DFT results

When the point defect C_{Ti}[0] in TiNbCAs (#164) (vs. pure elements, 32 atoms/cell) is calculated with HSE06 (remark: doubtful: it includes the strain energy of another functional's geometry), the formation enthalpy is 7.91 eV.
We ran HSE06 on the point defect V_{Ge}[0] in Hf2GeSb (#160) (vs. pure elements, 28 atoms/cell) (remark: doubtful: it includes the strain energy of another functional's geometry) and found that its formation enthalpy is 2.96 eV.
When the point defect In_{Ag}[0] in Au3Ag2In (#187) (vs. pure elements, 24 atoms/cell) is calculated with PBEsol (remark: doubtful), the formation enthalpy is -0.14 eV.
We ran vdW-DF on the point defect V_{Rh}[0] (site 1 of 3) in Sr2Rh4InAs3 (#115) (vs. pure elements, 30 atoms/cell) (remark: doubtful: it includes the strain energy of another functional's geometry) and found that its formation enthalpy is 0.51 eV.
We ran N12 on the point defect Zn_{N}[0] in Sc3ZnN (#74) (vs. pure elements, 30 atoms/cell) (remark: doubtful: it includes the strain energy of another functional's geometry) and found that its formation enthalpy is 7.22 eV.
When the point defect V_{Se}[0] (site 2 of 3) in TaSn4S7Se3 (#156) (vs. pure elements, 45 atoms/cell) is calculated with rVV10, the formation enthalpy is 0.90 eV.
When the point defect V_{Zr}[0] (next to 4 C and 2 N) in Zr3Nb5C4N4 (#1) (vs. pure elements, 32 atoms/cell) is calculated with PET-OMAD-S (machine-learned potential), the formation enthalpy is 5.96 eV.
When the point defect V_{S}[0] in Pd3In2S2 (#166) (vs. pure elements, 28 atoms/cell) is calculated with MACE-MPA-0 (machine-learned potential), the formation enthalpy is 1.60 eV.
When the point defect V_{Nb}[0] in half-Heusler NbIrGe (vs. pure elements, 24 atoms/cell) is calculated with PET-OMat-S (machine-learned potential), the formation enthalpy is 3.97 eV.
When the point defect V_{Zn}[0] (site 1 of 5) in TiAg3Zn12 (#123) (vs. pure elements, 32 atoms/cell) is calculated with MACE-MPA-0 (machine-learned potential), the formation enthalpy is 1.36 eV.
We ran PBEsol on the point defect O_{i}[0] in Ni6Zn2C (#123) (vs. pure elements, 36 atoms/cell) and found that its formation enthalpy is 0.57 eV.
When the point defect V_{Ge}[0] (site 2 of 4) in Ge4Si11C (#8) (vs. pure elements, 32 atoms/cell) is calculated with PET-MAD-S 1.6 (machine-learned potential), the formation enthalpy is 2.94 eV.
When the point defect S_{i}[0] in Tl2PbHfS4 (#15) (vs. pure elements, 32 atoms/cell) is calculated with r2SCAN+rVV10, the formation enthalpy is 1.11 eV.
When the point defect V_{Pt}[0] (site 1 of 4) in Mn2Pt9Pd (#123) (vs. pure elements, 48 atoms/cell) is calculated with PBEsol, the formation enthalpy is 1.70 eV.
When a neutral In interstitial in InAl6P7 (I-4m2) (28-atom cell, from the pure elements) is calculated with r2SCAN, the formation enthalpy is 4.32 eV.
We ran HSE06 on the point defect H_{i}[0] in Sc7Hf2 (#162) (Sc-rich limit, 27-atom supercell) (remark: doubtful: it includes the strain energy of another functional's geometry) and found that its formation enthalpy is -0.82 eV.
When the point defect V_{Si}[0] in SrNi3Si2 (#194) (vs. pure elements, 36 atoms/cell) is calculated with PBEsol, the formation enthalpy is 2.84 eV.
We ran HSE06 on the point defect V_{Te}[0] (site 1 of 4) in ordered Cd0.25Zn0.75Te (#160) (vs. pure elements, 32 atoms/cell) (remark: doubtful: it includes the strain energy of another functional's geometry) and found that its formation enthalpy is 3.11 eV.
We ran LDA on a neutral Sb vacancy (site 2 of 3) in GaAl5As3Sb3 (Pm) (24-atom cell, from the pure elements) (remark: doubtful: it includes the strain energy of another functional's geometry) and found that its formation enthalpy is 3.40 eV.
We ran SevenNet-l3i5 (machine-learned potential) on the point defect V_{Rh}[0] in RhAg7 (#225) (Ag-rich limit, 32-atom supercell) and found that its formation enthalpy is 1.02 eV.
When the point defect V_{In}[0] (site 4 of 4) in In4Al2P3As3 (#25) (vs. pure elements, 24 atoms/cell) is calculated with SCAN+rVV10 (remark: doubtful: it includes the strain energy of another functional's geometry), the formation enthalpy is 3.04 eV.
When the point defect V_{In}[0] (site 3 of 3) in ordered BaIn2Ge0.5Sn1.5 (#115) (vs. pure elements, 30 atoms/cell) is calculated with PBEsol, the formation enthalpy is 0.33 eV.
When the point defect Hf_{In}[0] in Hf6PdIn2 (#189) (vs. pure elements, 27 atoms/cell) is calculated with r2SCAN, the formation enthalpy is 0.84 eV.
We ran TM on the point defect V_{P}[0] (site 1 of 4) in ordered In0.875Ga0.125P0.5As0.5 (#160) (vs. pure elements, 48 atoms/cell) (remark: doubtful: it includes the strain energy of another functional's geometry) and found that its formation enthalpy is 2.59 eV.